Computed values

Compound	Symmetry	System	Method	Remark	Highest Γ-point phonon frequency [cm-1]
Zr-Rh-Ni-Cu compound ZrRhNiCu	Pmmm	-	r2SCAN	without LO-TO splitting	239
LaSeF (lanthanum fluoroselenide)	P6̄m2	-	PBEsol	without LO-TO splitting	310
TaPd	P4/nmm	-1.6% uniaxial strain along [100]	PBEsol	without LO-TO splitting	197
scandium indium tungsten nitride ScInW₂N₆	Pm	-2% biaxial strain in the (100) plane	PBEsol	without LO-TO splitting	968